First-principles data

ordered In0.5Al0.5P0.5As0.5 (space group Pmm2, orthorhombic) was studied in DFT (PBE), where its conduction-band effective mass equals 0.11 m0.
Within AM05, InAl5Sb6 (space group P31m, trigonal) ((10-10) in-plane biaxial strain of +1.2%) is found to have a conduction-band effective mass of 0.13 m0.